Simulation summary

Within PBEsol on r2SCAN+rVV10 geometries, Y dopant on the Ga sublattice at the (11-20)-plane 180° domain wall in wurtzite GaN (IDB in the armchair configuration, defect charge q = 0, DW area of 114 Å² per defect) (remark: not checked against measurements) is found to have an E_b to the domain wall (positive if attractive) of 0.124 eV and a magnitude of the energy change of the defect from one domain to the other of 0.000 eV.